r2SCAN gives Gd2MgO4 (space group Pnma) a bulk modulus of 86 GPa.